Computed values

crystal, case, functional, remark, 2M_S at R = 2.4 Å
neutral Ar atom interacting with a neutral Zr atom in vacuum, "lowest state identified, spin-unrestricted SCF", scalar-relativistic LDA, unlike r2SCAN's, 2